DFT results

an O vacancy near the interface of amorphous ZrO2 on amorphous Al2O3, 0.1 Å into the amorphous Al2O3 from interface 1 / HISS (remark: one site in one model; the defect moves or rebonds away from this site; a lower structure may be missing; the same calculation in HSE06 missed its lab check) / (+2/+1) charge transition level above the VBM of amorphous ZrO2 5.09 eV